compound  space group  case  theory  remark  result
cubic BAs  F-43m  substitutional Al on the B site, 1 × 10²⁰ neutral defects per cubic centimeter  r2SCAN + T-matrix and Boltzmann transport  this method missed its lab check  average inverse relaxation time for phonon-defect scattering at 1.5 THz (mass term only) 0.011 ns⁻¹; average inverse relaxation time for phonon-defect scattering at 2 THz (mass term only) 0.036 ns⁻¹; average inverse relaxation time for phonon-defect scattering at 3 THz (mass term only) 0.23 ns⁻¹; average inverse relaxation time for phonon-defect scattering at 4 THz (mass term only) 1.2 ns⁻¹; average inverse relaxation time for phonon-defect scattering at 6 THz (mass term only) 2.8 ns⁻¹; average inverse relaxation time for phonon-defect scattering at 8 THz (mass term only) 0.69 ns⁻¹
orthorhombic NiSi  Pnma  vacancy-mediated migration of Zn, substitutional on the Si site, paired with a Si vacancy, b < a < c setting  optB86b-vdW on r2SCAN geometries  not checked against measurements  impurity–vacancy binding energy (positive if attractive) -0.13 eV
monoclinic HfZrO₄  Pc  substitutional F on the O site, polar orthorhombic phase, Hf and Zr in alternate (001) planes, charge 0, spin 1/2, on the O site with 1 Hf and 2 Zr at a mean 2.11 Å, about C1 symmetry, nucleus: O with 2 Hf at 2.13 to 2.18 Å and 2 Zr at 2.14 to 2.18 Å, 2.18 Å from the atom with the most spin  PBEsol on HSE06 geometries  -  ¹⁷O Fermi contact term 0.37 MHz; oxygen-17 anisotropic hyperfine constant b, defined by A∥ = a + 2b -5.68 MHz; ¹⁷O quadrupole coupling constant -0.75 MHz; ∫(ρ↑ − ρ↓) dV over the atom's Voronoi cell 0.073 electrons
a single Mo adatom on W(110) with Bi in a quarter of its top layer  -  -  PBEsol  the same calculation in r2SCAN+rVV10 missed its lab check on metal adatoms; the adatom is metastable, as it's lower once it enters or rearranges the surface; the added element's arrangement is assumed  adsorption energy relative to the free atom (negative = bound) -5.110 eV
tetragonal (P42/nmc) ZrO₂:Mg with Mg at a cation-site fraction of 6.25% and compensating V_O at an O-site fraction of 3.12%  -  -2% biaxial strain relative to the polar phase's (111) plane, lowest-energy orientation for this phase, one Zr₃₀Mg₂O₆₂ SQS cell  r2SCAN+rVV10  -  crystal density 5.928 g/cc; effective polar phonon frequency 247 1/cm
a-InGaZnO (In:Ga:Zn = 5:1:3)  -  Zn atom (bonded to 4 O; 3.90 Å from the defect) at an O vacancy holding one H (charge +1; as H on metal; the missing O was bonded to 3 In and 1 Zn; nearest metals In at 2.0 Å, In at 2.2 Å, Zn at 2.2 Å, In at 2.7 Å and In at 3.5 Å)  HSE06 on r2SCAN geometries  such values missed their lab check; a learned potential made the glass  ⁶⁷Zn quadrupolar coupling constant C_Q 21.9 MHz
adsorbate-free β-Si₃N₄(10-10)  -  etch step CHF3(g) → CHF2 (on 1 N) + F (on 1 Si), with the surface's N-Si parted (CHF3 breaking its C-F bond), periodic slab with a lateral area of 1.32 nm²  HSE06-D3(BJ)//r2SCAN+rVV10  -  computed thin-slab energy gap before the reaction step, taking surface states into account 2.73 eV; E_HOMO − E_vac of the slab before reaction -5.69 eV; lowest unoccupied level of the slab relative to the vacuum level before reaction -2.96 eV; computed band gap of the thin slab with adsorbed products, including surface states 2.97 eV
ZrSiO4  I41/amd  Sn on Zr's site  r2SCAN  this charge state isn't settled  nearest-neighbor Sn-O distance (charge state +1) 2.07 Å; magnitude of the Sn displacement from its lattice site for defect charge +1 0.10 Å
adsorbate-free Mo(110) surface  -  ordered monolayer of the thiol C6H6S (R-SH → RS* + ½ H2, R = phenyl), molecules packed at 3.58 per nm², 1 to a cell  r2SCAN+rVV10 on rev-vdW-DF2 geometries  not checked against measurements  grafting energy per molecule from the vapour onto the ungrafted surface (favourable when negative) -3.01 eV; surface work function prior to functionalisation 4.76 eV
CH3CH2CH2CH3 adsorbed on Ru(10-11)  -  -  rev-vdW-DF2  -  maximum C–C bond distance in the adsorbate 1.53 Å; C–H bond length in the adsorbate 1.14 Å
gaseous [V(OEt)4]2  -  -  ωB97M(2)//PBE0-D3(BJ)  a ground state's spin is unsure  relative energy of the broken-symmetry singlet (triplet = 0) 0.3 kJ mol⁻¹
C₂H₂* on mixed Ru/Si-terminated RuSi(110) (CsCl structure)  -  -  detailed balance with unit sticking on r2SCAN+rVV10//rev-vdW-DF2  the same calculation in rev-vdW-DF2 missed its lab check on binding energies  desorption rate constant at 200 °C, log10(k/s⁻¹) -4.1; desorption rate constant at 300 °C, log10(k/s⁻¹) -0.4; desorption rate constant at 400 °C, log10(k/s⁻¹) 2.2
isolated H⁰–Hf⁰ atom pair  -  CM-frame energies, classical scattering off the repulsive wall of the lowest electronic state found  scalar-relativistic Hartree-Fock  not checked against measurements  momentum-transfer cross section at 100 eV 1.19 Å²; momentum-transfer cross section at 300 eV 0.570 Å²; momentum-transfer cross section at 1000 eV 0.221 Å²; momentum-transfer cross section at 3000 eV 0.0820 Å²
amorphous Al₂O₃ surface with an OH density of 7.2 nm⁻²  -  reaction O-H* + IMe → O* and (IMe·H)* (IMe = 1,3-dimethylimidazol-2-ylidene), lateral cell area: 1.11 nm²  optB88-vdW//r2SCAN+rVV10  not checked against measurements; one patch of a glass that a learned potential made; the slab has a lower form  reaction energy with the products still adsorbed, referenced to the separated reactants -1.97 eV
tetragonal (P42/nmc) ZrO2 with Y on 12.5% of the cation sites and compensating vacancies on 3.12% of the O sites, with the dopants clustered on neighbouring sites  -  unstrained Zr₂₈Y₄O₆₂ supercell  r2SCAN+rVV10  -  crystal density 5.978 g/cc; effective polar phonon frequency 220 1/cm
orthorhombic Ni₂Si  Pnma  off-center O on Si's site  r2SCAN  -  relaxation volume in a 192-site supercell -0.4 Å^3; d_min(defect–Ni) 1.95 Å; distance of the O defect atom from the centre of its site 0.74 Å; Bader charge on the O point-defect atom -1.02 e